Simulation summary

When Ca4YSe5 in I4/mmm is calculated with r2SCAN, the lattice parameter along the a axis is 4.156 Å and the unit-cell parameter c is 29.51 Å.
When the As_O defect (site 1 of 6) in Bi2S3O12 in C2/c, no. 15 (1 in every 24 substituted) is calculated with PBEsol, the lattice parameter along the a axis is 17.60 Å, the unit-cell parameter b is 6.810 Å, the unit-cell parameter c is 8.322 Å, the mean dopant–nearest-neighbour distance is 2.259 Å and the relative change in volume per atom is 1.986 %.
We ran r2SCAN on the Br_S defect (next to 1 Cd and 3 Hg) in MgCdHg3S5 (magnesium cadmium mercury sulfide) in R3m, no. 160 (1 in every 20 substituted) and found that its lattice parameter along the a axis is 4.178 Å, its unit-cell parameter c is 51.04 Å, its average distance from the dopant site to its 4 nearest neighbors is 2.908 Å and its relative change in volume per atom is 2.018 %.
We ran r2SCAN on VCo7 intermetallic in P-6m2, no. 187 (remark: doubtful) and found that its lattice parameter along the a axis is 4.994 Å and its unit-cell parameter c is 4.020 Å.
When Co2Ni2InSb (cobalt nickel indium antimonide) in P-6m2, no. 187 is calculated with PBEsol (remark: not the ground state), the lattice parameter along the a axis is 4.240 Å and the unit-cell parameter c is 5.152 Å.
When S substituting for As in BaCuAs in I41md (1 in 10) is calculated with r2SCAN, the lattice parameter along the a axis is 4.483 Å, the unit-cell parameter c is 14.95 Å, the average distance from the dopant site to its 3 nearest neighbors is 2.912 Å and the relative change in volume per atom is 0.558 %.
When Sb substituting for Ge (site 2 of 3) in Ge5Te6 in C2/m (1 in 15) is calculated with r2SCAN+rVV10, the lattice parameter along the a axis is 7.062 Å, the unit-cell parameter b is 4.080 Å, the unit-cell parameter c is 21.20 Å, the average distance from the dopant site to its 6 nearest neighbors is 3.015 Å and the relative change in volume per atom is 1.777 %.
We ran PBEsol on Si substituting for Mn in Cu2Sb-type MnAlGe in P4/nmm (12.5% Si) and found that its lattice parameter along the a axis is 3.864 Å, its unit-cell parameter c is 5.833 Å, its average distance from the dopant site to its 12 nearest neighbors is 2.627 Å and its relative change in volume per atom is 0.927 %.
When ScCu2Si2 in P4/nmm is calculated with PBEsol, the lattice parameter along the a axis is 3.749 Å, the unit-cell parameter c is 10.16 Å, the density ρ is 5.309 g/cm3, the mean nearest-neighbour distance is 2.409 Å and the average nearest-neighbor distance around Sc (CN = 16) is 3.019 Å.
When Si substituting for As in InGa5P4As2 in C222 (1 in 4) is calculated with r2SCAN, the lattice parameter along the a axis is 5.568 Å, the unit-cell parameter b is 16.93 Å, the unit-cell parameter c is 5.569 Å, the average distance from the dopant site to its 4 nearest neighbors is 2.400 Å and the relative change in volume per atom is -0.235 %.
When the Pt_Cu defect in Au2CuIn2Sn intermetallic in P-4m2, no. 115 (1 in every 4 substituted) is calculated with r2SCAN, the lattice parameter along the a axis is 4.555 Å, the unit-cell parameter c is 6.382 Å, the average distance from the dopant site to its 4 nearest neighbors is 2.824 Å and the relative change in volume per atom is 0.184 %.
When N substituting for O (3-fold site) in Rb2H2SeO2Cl4 in Cmc21 (1 in 8) is calculated with r2SCAN, the lattice parameter along the a axis is 10.40 Å, the unit-cell parameter b is 9.946 Å and the unit-cell parameter c is 9.322 Å.